Computed values

We ran GGA-PBEsol on the band of the bend of OH bonded to Si (mixed with the Si-O stretch of OH bonded to Si; motion of the slab's own bonds; the higher in wavenumber of 2 such; one mode per cell) at the reacting site after the step Hf-O-H* + TiCl4 → Hf-O-TiCl3* + HCl (earlier: HfCl4 binds at O-H and loses Cl as HCl, then H2O replaces the grafted group's Cl with OH, releasing HCl (three times)) on α-cristobalite SiO2(101) with 4.9 single silanols per nm² (1.6 nm² cell) (remark: not checked against measurements; the product may have lower forms) and found that its per-cell infrared absorption intensity for light polarized normal to the surface is 6.4 km/mol.